Simulation summary

1. MgZnIn [P-62m]: LDA volume per atom 18.9 Å³ per atom
2. ordered CsMg0.5Cd0.5As0.5P0.5 [I2_12_12_1]: WC (remark: doubtful: it includes the strain energy of another functional's geometry) Cs2MgCdP2–Cs2MgCdAs2 mixing energy (P-4m2 endmembers as reference) 2.050 meV/atom
3. Au2Te2S [C2/m]: r2SCAN+SOC enthalpy of formation 0.01 eV per atom
4. Ta5Cr [C2/m], under uniaxial strain of -2% in the [001] direction: HSEsol volume per atom 16.6 Å³ per atom
5. CaZnHg4Se4Te2 [Cm], at 4 GPa: TASK computed direct band gap 1.225 eV
6. TaAgPd [Ama2]: r2SCAN electronic density of states near the Fermi level (within about 0.4 eV) 0.481 states/eV per atom, Voigt–Reuss–Hill shear modulus 55.64 GPa, E_VRH 152.3 GPa, max. Γ phonon freq. (computed cell) 198.5 cm⁻¹, Voigt-Reuss-Hill Poisson ratio ν_VRH 0.368, longitudinal wave speed cL in a polycrystal 4.454 km/s
7. ZrTiSe3S3 [Pm]: HSE06+D3(BJ) enthalpy of formation -1.25 eV per atom
8. InSbS3 [Cmc2_1]: LDA hole eff. mass (directional harmonic avg.) 0.491 m₀
9. GaAlN2 [P-4m2], +0.8% biaxial strain in the (001) plane: PBEsol computed E_gap 2.69 eV
10. double perovskite LiLa2RuO6: SOGGA (remark: not the ground state) magnetic moment per atom 0.30 μ_B/atom
11. ordered CdSe0.8Te0.2 [C2/m]: LAK (remark: doubtful: it includes the strain energy of another functional's geometry) enthalpy of formation -0.58 eV per atom
12. YCuIn [C2/m]: r2SCAN+rVV10 volume per atom 21.1 Å³ per atom